Simulation summary

compound & symmetry & theory & result \\
\hline
Ba3AsBr2 & Immm & r²SCAN+rVV10 & Im ε$_{inter}$ at ħω = 0.5 eV 2.5; Im ε$_{inter}$ at ħω = 0.75 eV 0.93; Im ε$_{inter}$ at ħω = 1 eV 0.42; Im ε$_{inter}$ at ħω = 1.25 eV 0.49; Im ε$_{inter}$ at ħω = 1.5 eV 0.40; Im ε$_{inter}$ at ħω = 2 eV 1.3 \\
orthorhombic LaBaLiSe$_3$ & Cmcm, No. 63 & r²SCAN+rVV10 & ΔE$_f$ -2.15 eV per atom \\
rhombohedral Au$_9$Sr$_2$Ba & R$\bar{3}$m, No. 166 & DFT (r2SCAN) & electric field gradient V$_{zz}$ at Ba 12.7 ×10²¹ V/m²; quadrupole asymmetry parameter for barium 0.00; abs(C$_Q$) for Ba 72.4 MHz; highest Ba NQR frequency 36.2 MHz; electric field gradient V$_{zz}$ at Sr -0.38 ×10²¹ V/m²; quadrupole asymmetry parameter for strontium 0.00 \\
monoclinic GaZnBa$_2$N & P2$_1$/m, No. 11 & r²SCAN+rVV10 & second-order elastic constant C$_{46}$ -1.0 GPa \\
orthorhombic Pt$_2$MgGe & Cmcm, No. 63 & DFT (r2SCAN) & reflectivity (450 nm) 51 %; reflectivity (550 nm) 52 %; reflectivity (633 nm) 56 %; reflectivity (650 nm) 57 % \\
orthorhombic Cr$_2$PdO$_6$ & Pnnm, No. 58 & r²SCAN+U shifted to the HSE06 gap & refractive index at 589 nm for light polarized along a 3.49; refractive index n along [010] at λ = 589 nm 3.95; index of refraction for c-polarized light (589 nm) 3.36 \\
monoclinic C$_8$H$_2$Cl$_5$N & P2$_1$/m, No. 11 & r²SCAN+rVV10 & n(C 2p) per atom summed over filled states 2.5; occupied C 2p band center relative to the valence band maximum -5.35 eV; n(H 1s) per atom summed over filled states 0.7; occupied H 1s band center relative to the valence band maximum -6.11 eV; n(N 2p) per atom summed over filled states 3.6; occupied N 2p band center relative to the valence band maximum -3.56 eV \\
rhombohedral Ca$_2$AgNaBr$_6$ & R3, No. 146 & hybrid DFT (HSE06) & theoretical band gap E$_g$ 4.63 eV \\